Computed values

Within r2SCAN+rVV10//rev-vdW-DF2, HCO_ads → CH_ads + O_ads on aluminum-terminated theta-phase CuAl2(001) (remark: not checked against measurements) is found to have a reaction energy for separately adsorbed reactants and products of -2.12 eV.
Within r2SCAN-D4//PBE0-D3(BJ), the gas-phase reaction Al(CH3CH(CH3)O)(N(CH3)2)2 → Al(N(CH3)2)2 + CH3CH(CH3)O (remark: not checked against measurements) is found to have a 298 K enthalpy of reaction of 454.2 kJ mol⁻¹.
Within RPBE, a single Al atom adsorbed at the B step edge (triangular microfacet) of Co(0001) (remark: the same calculation in r2SCAN+rVV10 missed its lab check on metal adatoms) is found to have an E_ads at the step foot (vs. free atom, negative = bound) of -3.810 eV.
Within PBEsol + Kubo-Greenwood, a random distribution of interstitial carbon in AlRh in Pm-3m (concentration of 2.8 per 100 host sites, no thermal vibrations, isotropic average) (remark: not checked against measurements; a cell changed shape, which a film might not allow) is found to have a residual resistivity ρ0 of 42.1 μΩ-cm and a residual electrical resistivity normalized by defect concentration of 15 μΩ cm per % of sites.